{"compound": "trigonal Ta2Se3S", "space_group": "P3m1, #156", "system": "V_Ta[0] (next to 6 Se), periodic cell with 24 atoms", "method": "PBE+D3(BJ)", "mean outward displacement of first-shell atoms from the defect site [angstrom]": -0.113, "maximum host-atom displacement [angstrom]": 0.128}